## polar orthorhombic (Pca21) Hf0.5Zr0.5O2 with Al on 6.25% of the cation sites and H on 3.12% of the anion sites, stress-free, one quasi-random Hf15Zr15Al2O62H2 cell
r2SCAN+rVV10 results
⟨Z*⟩ of Al: 3.39 e
⟨Z*⟩ of Hf: 5.18 e
⟨Z*⟩ of Zr: 5.29 e
⟨Z*⟩ of O: -2.61 e
⟨Z*⟩ of H: -0.92 e